- crystalline WZrN2 on amorphous ZrO2: r2SCAN (remark: a learned potential made the glass; this method failed its lab check) Φm,eff 4.016 eV
- crystalline MoRu on amorphous Al2O3: r2SCAN (remark: a learned potential made the glass; this method failed its lab check) Φm,eff 4.368 eV
- crystalline RuZn deposited on a-ZrO2, with 2 O/nm² at the interface: r2SCAN (remark: a learned potential made the glass; this method failed its lab check) Φm,eff 4.754 eV
- BaW deposited on a-Al2O3: r2SCAN (remark: a learned potential made the glass; this method failed a lab check: effective work function on HfO₂) Φm,eff 3.326 eV
- crystalline Os deposited on a-Al2O3, with 7 O/nm² at the interface: r2SCAN (remark: a learned potential made the glass; this method failed its lab check) Φm,eff 6.119 eV
- largely disordered AlPt deposited on a-ZrO2, with 2 O/nm² at the interface: r2SCAN (remark: a learned potential made the glass; this method failed its lab check) Φm,eff 3.873 eV
- crystalline TiZrN2 on amorphous HfO2 with 2 O/nm² between them: r2SCAN (remark: a learned potential made the glass; this method failed its lab check) Φm,eff 4.035 eV
- Os deposited on a-SiO2: r2SCAN (remark: a learned potential made the glass) Φm,eff 4.633 eV, Φm,vac (separated metal slab) 4.876 eV, unrelaxed W_sep 0.845 J/m2
- crystalline VWN2 deposited on a-ZrO2, with 2 O/nm² at the interface: r2SCAN (remark: a learned potential made the glass; this method failed its lab check) Φm,eff 3.970 eV
- TiSi3 deposited on a-HfO2: r2SCAN (remark: a learned potential made the glass; this method failed a lab check: effective work function on HfO₂) Φm,eff 3.822 eV
- crystalline VN deposited on a-ZrO2: r2SCAN (remark: a learned potential made the glass; this method failed its lab check) Φm,eff 3.833 eV
- crystalline Ta3MoN4 deposited on a-ZrO2, with 7 O/nm² at the interface: r2SCAN (remark: a learned potential made the glass; this method failed its lab check) Φm,eff 4.798 eV
- crystalline PdTi deposited on a-Al2O3, with 2 O/nm² at the interface: r2SCAN (remark: a learned potential made the glass; this method failed its lab check) Φm,eff 4.287 eV
- Co3Ti deposited on a-HfO2: r2SCAN (remark: a learned potential made the glass; this method failed a lab check: effective work function on HfO₂) Φm,eff 4.074 eV
- Ba3Cu deposited on a-Al2O3: r2SCAN (remark: a learned potential made the glass; this method failed a lab check: effective work function on HfO₂) Φm,eff 3.104 eV
- largely disordered BeHf deposited on a-Al2O3: r2SCAN (remark: a learned potential made the glass; this method failed its lab check) Φm,eff 3.766 eV
- SbTi deposited on a-Al2O3: r2SCAN (remark: a learned potential made the glass; this method failed a lab check: effective work function on HfO₂) Φm,eff 4.208 eV
- largely disordered Mg3V deposited on a-Al2O3, with 7 O/nm² at the interface: r2SCAN (remark: a learned potential made the glass; this method failed its lab check) Φm,eff 3.328 eV
- Sn3Be deposited on a-SiO2: r2SCAN (remark: a learned potential made the glass) Φm,eff 3.978 eV, Φm,vac (separated metal slab) 4.211 eV, unrelaxed W_sep 0.060 J/m2
- Ba3Ga deposited on a-HfO2: r2SCAN (remark: a learned potential made the glass; this method failed a lab check: effective work function on HfO₂) Φm,eff 3.260 eV
- In3W deposited on a-ZrO2: r2SCAN (remark: a learned potential made the glass; this method failed a lab check: effective work function on HfO₂) Φm,eff 3.991 eV
- crystalline MoVN2 on amorphous ZrO2 with 4.5 O/nm² between them: r2SCAN (remark: a learned potential made the glass; this method failed its lab check) Φm,eff 4.799 eV
- crystalline MoScC2 deposited on a-Al2O3, with 4.5 O/nm² at the interface: r2SCAN (remark: a learned potential made the glass; this method failed its lab check) Φm,eff 3.928 eV
- CuNb deposited on a-ZrO2: r2SCAN (remark: a learned potential made the glass; this method failed a lab check: effective work function on HfO₂) Φm,eff 4.024 eV
- largely disordered AlHf deposited on a-HfO2, with 2 O/nm² at the interface: r2SCAN (remark: a learned potential made the glass; this method failed its lab check) Φm,eff 3.746 eV
- Tc3Zr deposited on a-HfSiO4: r2SCAN (remark: a learned potential made the glass; this method failed a lab check: effective work function on HfO₂) Φm,eff 4.239 eV
- crystalline Al3W on amorphous ZrO2 with 4.5 O/nm² between them: r2SCAN (remark: a learned potential made the glass; this method failed its lab check) Φm,eff 3.619 eV
- Ni3Be deposited on a-Al2O3: r2SCAN (remark: a learned potential made the glass; this method failed a lab check: effective work function on HfO₂) Φm,eff 4.479 eV
- ZrSi on amorphous ZrO2: r2SCAN (remark: a learned potential made the glass; this method failed a lab check: effective work function on HfO₂) Φm,eff 3.743 eV
- Ta3Sb deposited on a-SiO2: r2SCAN (remark: a learned potential made the glass) Φm,eff 4.490 eV, Φm,vac (separated metal slab) 4.333 eV, unrelaxed W_sep 0.730 J/m2
- PdW deposited on a-Al2O3: r2SCAN (remark: a learned potential made the glass; this method failed a lab check: effective work function on HfO₂) Φm,eff 4.548 eV
- crystalline Ag3Mo deposited on a-HfO2, with 4.5 O/nm² at the interface: r2SCAN (remark: a learned potential made the glass; this method failed its lab check) Φm,eff 5.035 eV